First-principles data

With r²SCAN ΔSCF, we obtain for the As_Ga–Zn_Ga complex in cubic gallium arsenide (charge -1, atom: As with 4 As at 2.53 to 2.61 Å, part of the defect) (remark: such values missed their lab check; one k-point can split like atoms by about 0.3 eV; less sure, as charge may have moved towards the hole) an EB(As 3d) − EB(As 3d, perfect crystal) of 0.50 eV and a core-hole screening component of the arsenic 3d XPS chemical shift vs. the defect-free crystal of -0.14 eV.

Calculations on As on N's site next to interstitial Be in wurtzite GaN (space group P63mc) (charge +2, atom: As with 4 Ga at 2.26 to 2.28 Å and 1 Be at 2.90 Å, part of the defect) with HSE06 ΔSCF on r²SCAN geometries (remark: such values missed their lab check) yield an As 3d XPS chemical shift vs. As on the Ga site (q = +2) of -4.30 eV.

Calculations on an As atom (bonded to 1 As at 2.47 Å, 1 Ga at 2.51 Å and 2 In at 2.65 to 2.68 Å; bonded to the added As; 6.8 Å into the In0.5Ga0.5As from the interface) at As on Ga's site with added H (charge +1; 8.8 Å into the In0.5Ga0.5As from the interface) in a stack of Al2O3-covered, arsenic-terminated In0.5Ga0.5As(001) with HSE06 ΔSCF (remark: atoms' shifts narrowly missed their lab check; one small model of the interface; the alloy is an ordered stand-in) yield an As 3d CLS vs. the same atom with the defect absent of 0.64 eV.